- Y2RhPd in P4/mmm, Pt substituting for Pd, 1 in 8: HSE average DOS within approximately ±0.4 eV of the Fermi level 0.462 states/eV per atom
- TiHfC2 in R3m, B(C) (site 7 of 8), x_B = 12.5%: GGA-PBEsol average DOS within approximately ±0.4 eV of the Fermi level 0.173 states/eV per atom
- PtSe in Fm-3m: DFT-LDA average DOS within approximately ±0.4 eV of the Fermi level 0.525 states/eV per atom
- Y8Ge3PS4 in R-3m, neutral S(Ge), 32-atom supercell: r²SCAN average DOS within approximately ±0.4 eV of the Fermi level 0.231 states/eV per atom
- Zr7LaSi4 in Imma, two solute atoms far from each other: rev-vdW-DF2 average DOS within approximately ±0.4 eV of the Fermi level 0.756 states/eV per atom
- Nb3O2N in P4/mmm: rev-vdW-DF2 average DOS within approximately ±0.4 eV of the Fermi level 0.253 states/eV per atom
- InNi3C in R-3m, N(C), 1/7 substitution: GGA-PBEsol average DOS within approximately ±0.4 eV of the Fermi level 0.503 states/eV per atom
- ω-Ti, La(Ti) (14-fold site), x_La = 5.56%: r²SCAN average DOS within approximately ±0.4 eV of the Fermi level 1.130 states/eV per atom
- Ca2Zn3Al in Cm, Ag substituting for Zn (site 1 of 3), 16.7% Ag: HSE average DOS within approximately ±0.4 eV of the Fermi level 0.392 states/eV per atom
- SnIn2Au3 in P2_1/m: HSE03 average DOS within approximately ±0.4 eV of the Fermi level 0.282 states/eV per atom
- Ti5Zn2Ga5 in C2/m, Ta substituting for Ti (next to 6 Ga, 2 Ti and 4 Zn), 6.67% Ta: HSE average DOS within approximately ±0.4 eV of the Fermi level 0.390 states/eV per atom
- Pt4HfSe9Te in P3m1, neutral Te(Se) (site 4 of 9), 45-atom supercell: rev-vdW-DF2 average DOS within approximately ±0.4 eV of the Fermi level 0.253 states/eV per atom
- VTi2HfN4 in P4mm, neutral Vac(N) (next to 1 Hf, 1 Ti and 4 V), 32-atom supercell: r²SCAN average DOS within approximately ±0.4 eV of the Fermi level 0.443 states/eV per atom
- In3Mg8 in C2/m: TM average DOS within approximately ±0.4 eV of the Fermi level 0.412 states/eV per atom
- Pd4HfCa3 in P4/mmm, Ti(Hf), 1/4 substitution: r²SCAN average DOS within approximately ±0.4 eV of the Fermi level 0.495 states/eV per atom
- In3RhMg3 in P6_3/mmc, Ga(In), 1/12 substitution: WC average DOS within approximately ±0.4 eV of the Fermi level 0.376 states/eV per atom